Calculated properties

At the r²SCAN level, the C-O pair (Cᵢ–Oᵢ) in diamond cubic elemental silicon (Fd3̄m, no. 227) (charge +1, Cs symmetry, local vibrational mode: the highest of 4) shows a mode frequency (harmonic) of 1067 cm^-1, an ω_harm (64-site cell, 1 k-point) of 1069 cm^-1, an ω_harm (¹²C → ¹³C at the defect's C) of 1031 cm^-1, a harmonic frequency ω with the defect oxygen atom labeled as ¹⁸O instead of ¹⁶O of 1065 cm^-1 and an ω_harm (²⁸Si → ³⁰Si at one Si 1.80 Å from defect C) of 1064 cm^-1.

According to r²SCAN, the C-vacancy pair (C_Si–V_Si) in α-quartz silicon(IV) oxide (P3₂21, no. 154) (charge 0, C1 symmetry, local vibrational mode: the 2nd highest of 5, in a phonon gap) (remark: its lab check passed, but had no case like this; may depend on the cell's size and k-points) has a mode frequency (harmonic) of 972 cm^-1, an ω_harm (¹²C → ¹³C at the defect's C) of 963 cm^-1 and a harmonic frequency ω with the defect oxygen atom labeled as ¹⁸O instead of ¹⁶O of 969 cm^-1.